DFT results

| crystal | symmetry | system | theory | remark | result |
|---|---|---|---|---|---|
| hexagonal Hf6PtAl2 | P-62m | - | r²SCAN | - | density of states within about 0.2 eV of the Fermi level 0.736 states/eV per atom |
| Sn2Pb2SSe3 | P3m1 | at 4.5 GPa | r²SCAN | doubtful | mean electron mass 0.19 electron masses |